We ran r2SCAN on Ba2OsBiO6 [R-3] and found that its a-axis length is 6.053 Å, its c is 14.61 Å, its ρ is 8.274 g/cm3 and its mean nearest-neighbour distance is 2.171 Å.

We ran r2SCAN+rVV10 on PbP [R-3m] and found that its near-Fermi-level density of states (DOS, window half-width ≈ 0.2 eV) is 0.240 states/eV per atom and its average vF is 7.201 10⁵ m/s.